First-principles data

crystal; system; functional; remark; KIE (kH/kD) of the forward reaction at 125 °C; KIE (kH/kD) of the forward reaction at 400 °C; kr,H/kr,D at 125 °C; kr,H/kr,D at 400 °C
a C dangling bond (backed by three Si) near the interface of SiO2 on the polar faces of 4H-SiC; 0.8 Å into the 4H-SiC from interface 2, the C face, (000-1), of 4H-SiC against SiO2, total charge 0, reaction: C-H + HF → C-F + H2; r²SCAN + harmonic transition-state theory; "one path at one site in one model; only H's modes are counted, with one too many at the saddle; no tunnelling; not checked against measurements"; 3.6; 1.8; 1.1; 1.1